Computed values

Formula & Case & Theory & Remark & Result \\
\hline
interstitial O near the interface of amorphous Al2O3 on amorphous InGaZnO4 & 0.5 Å into the amorphous InGaZnO4 from interface 2, bonded to 1 O + 1 Zn at charge +2, bonded to 1 Al + 2 In + 1 Zn at charge -2, Fermi level at the VBM of amorphous InGaZnO4, against O2 molecules & HSE06 & one site in one model; not checked against measurements & defect formation energy E_f for q = +1 -0.61 eV; defect formation energy E_f for q = 0 1.00 eV \\
monatomic carbon adsorbed on the (110) facet of CoAl terminated by both Al and Co after uptake of 3.3 iodine adatoms per square nanometer & 0.91 nm² cell & RPBE//rev-vdW-DF2 & the same calculation in rev-vdW-DF2 missed its lab check on clean surfaces & E_form using CH4 gas and H2 gas as references 2.04 eV; ΔE_ads relative to the clean surface (positive = weaker adsorption) 0.09 eV \\
near-interfacial O_i defect in an a-SiO2/a-InGaZnO4 stack & 5.1 Å into the amorphous InGaZnO4 from interface 1, bonded to 1 O at charge +2, bonded to 1 Ga + 1 In + 1 Zn at charge 0, Fermi level at the VBM of amorphous InGaZnO4, against O2 molecules & HSE06 & one site in one model; the defect moves or rebonds away from this site; not checked against measurements & defect formation energy E_f for q = 0 1.26 eV \\
Si vacancy near the interface of pseudomorphic Si0.5Ge0.5 on Si(001) & 7.5 Å into the Si from interface 1, at a site bonded to 4 Si, Fermi level at the VBM of Si0.5Ge0.5, against Si & r2SCAN & one site in one model; not checked against measurements & defect formation energy E_f for q = +2 4.83 eV; defect formation energy E_f for q = +1 4.38 eV; defect formation energy E_f for q = 0 3.99 eV; defect formation energy E_f for q = -1 4.04 eV; defect formation energy E_f for q = -2 4.20 eV \\
NH2NH adsorbed on Mo(321) precovered with 3.0 (CH3)3CN per nm² & 1.67 nm² cell & RPBE//rev-vdW-DF2 & the same calculation in rev-vdW-DF2 missed its lab check on clean surfaces; the layer rearranges into a lower form than its reference; the search may have missed a lower arrangement of the layer & E_form using NH3 gas and H2 gas as references 1.29 eV \\
a Ge vacancy near the interface of HfO2/SiO2 on Si0.75Ge0.25(001) strained to Si & 7.3 Å into the Si0.75Ge0.25 from interface 4, the lower (001) face of Si0.75Ge0.25 against SiO2, at a site bonded to 1 Ge + 3 Si, Fermi level at the VBM of Si0.75Ge0.25, against Ge & HISS & one site in one model; a nearby site is lower; a lower state of another sort isn't counted; not converged with the cell's size; not checked against measurements & defect formation energy E_f for q = +1 3.89 eV \\
adsorbed Mo(CO) on the Mo–Si-terminated t-MoSi2(110) surface (t = tetragonal) & - & rev-vdW-DF2 & this method missed its lab check; some starts fell apart, so it may be short-lived & energy of formation from Mo(s), CH4(g), H2O(g) and H2(g) 2.68 eV \\
substitutional In on an Al site near the amorphous Al2O3/amorphous In3GaZn2O8 interface & 4.5 Å into the amorphous Al2O3 from interface 2, at a site bonded to 5 O, Fermi level at the VBM of amorphous In3GaZn2O8, against tetragonal In and fcc Al & r2SCAN & one site in one model; not checked against measurements & defect formation energy E_f for q = 0 4.15 eV \\